Simulation summary

ZrRu on GaN(10-10) was studied in r²SCAN, where its interface energy equals 0.81 J m-2. the VB2/c-BN (110) interface was studied in r²SCAN, where its interface energy equals 3.46 J m-2. the Bi/F-terminated diamond (110) interface was studied in r²SCAN, where its interface energy equals -4.29 J m-2. Dy on AlGaAs2(110) was studied in r²SCAN, where its interface energy equals -3.36 J m-2. Within r²SCAN, the ScGa2/InAlP2 (110) interface is found to have an interface energy of 0.49 J m-2. Within r²SCAN, the ErPt2/CdZnTe2 (110) interface is found to have an interface energy of 0.26 J m-2. the Os/AlGaSb2 (001) interface was studied in r²SCAN, where its interface energy equals 1.42 J m-2. MoNi3 on GaAs(001) was studied in r²SCAN, where its interface energy equals 0.99 J m-2.